PBEsol predicts that VLaLiAs2 (Pmmm, No. 47) (+2.4% equibiaxial strain in (100)) (remark: doubtful) has an E_strained − E_unstrained of 7.489 meV/atom.
PBEsol predicts that a sheet of MoTe2 (-0.5% biaxial strain in its plane) has an ionization potential (IP) of 4.92 eV.